{"compound": "tetragonal SnSi", "space_group": "I-4m2, #119", "method": "SevenNet-0 (machine-learned potential)", "formation energy [eV per atom]": 0.41}